Simulation summary

HISS gives a substitutional tantalum impurity at the zirconium site (Ta(Zr)) in a sheet of ZrTiI4 (1/6 substitution) (remark: doubtful) an IP of 4.54 eV.

BEEF-vdW gives a MgCu2GeSe4(100) slab (space group I-42m) (8.6 Å thin film) an IP of 5.60 eV.

PBEsol+D3(BJ) gives a SrMgH4(010) slab (space group Cmc21) (13.3 Å thin film) an IP of 4.76 eV.

hybrid DFT (HSE06) gives a potassium hexafluorozirconate(110) slab (space group C2/c) (11.3 Å thin film) an IP of 8.63 eV.

DFT (r2SCAN) gives a Tl3SeF(010) slab (space group P21/m) (6.3 Å thin film) an IP of 4.51 eV.

DFT (LDA) gives a zinc selenide(11-20) slab (space group R3m) (4.0 Å thin film) an IP of 6.31 eV. In experiments on ZnSe (F-43m), the ionisation energy is 6.82 eV (vacuum-cleaved surface).

DFT (r2SCAN) predicts that a RbNaPb2As2(11-20) slab (space group P3m1) (4.3 Å thin film) has an IP of 2.97 eV.

DFT-PBEsol predicts that the (010) surface of Li5ReN4 (space group Pmmn) (13.4 Å film) has an IP of 4.10 eV.

DFT (r2SCAN) gives the (010) surface of Al5PAsSb3 (space group Imm2) (8.4 Å film) an IP of 5.05 eV.

hybrid DFT (HSE06) gives a MgZnSe2(100) slab (space group Pna21) (10.6 Å thin film) an IP of 6.57 eV.

DFT (LDA) predicts that a neutral Mn-on-Ca antisite in a sheet of Ca2MnI6 (36-atom cell) has an IP of 6.00 eV.

HISS predicts that a CdSn3Se4(10-10) slab (space group R-3m) (4.8 Å thin film) (remark: doubtful: the cells may differ in a second way, such as a distortion that only some of them made, so their differences needn't come from the stated change) has an IP of 4.72 eV.